[HISS] Br6K2V(110) surface (space group C2/m), 11.7 Å film (remark: doubtful: this k-mesh is coarse for a metal): electron affinity (EA) = 5.06 eV
[GGA-PBEsol] V3Au2 (space group I4/mmm), (110) surface, 6.5 Å film: surface energy per unit area = 1.96 J m⁻²
[r²SCAN] ScFe3 (space group R-3m), neutral Fe vacancy (site 3 of 3), 36-atom cell, Fe-rich (remark: doubtful): defect formation energy = 2.07 eV
[r²SCAN] Cs2RuCl2Br4 (space group I4/mmm), neutral H interstitial, 36-atom cell, from the pure elements (remark: doubtful: it includes the strain energy of another functional's geometry): defect formation energy = 0.32 eV
[r²SCAN] Cl6LiPbRb (space group P312), neutral interstitial Cl, 27-atom cell, from the pure elements: defect formation energy = 0.70 eV
[MACE-MPA-0 (machine-learned potential)] trirutile O6Ta2Zn: G_VRH = 83.46 GPa, modulus of elasticity (Hill average) = 217.1 GPa, second-order elastic constant C11 = 234.6 GPa, second-order elastic constant C12 = 142.1 GPa, second-order elastic constant C13 = 133.8 GPa, second-order elastic constant C33 = 375.1 GPa
[WC] Co5Ta4(100) surface (space group I4/mmm), 12.0 Å film (remark: doubtful: it includes the strain energy of another functional's geometry): surface energy per unit area = 3.56 J m⁻²
[HSE06] Br2ClRb(010) surface (space group Cm), 10.2 Å film: theoretical Eg (direct) = 3.138 eV
[GGA-PBEsol] Ga5Mg(010) surface (space group C2/m), 8.0 Å film: DOS near EF (about ±0.2 eV) = 0.392 states/eV per atom
[HSE06] F6FeTl (space group R-3), neutral interstitial F, 32-atom cell: theoretical E_gap (HOMO-LUMO) = 1.870 eV, net magnetic moment of the simulation cell (spin only) = 19 μ_B, max. atomic spin moment ms = 4.355 μ_B
[HSE06] BaF6V (space group R-3): max. atomic spin moment ms = 0.954 μ_B
[r²SCAN] CdSe3Zn2 (space group P31m): volume = 24.7 Å^3/atom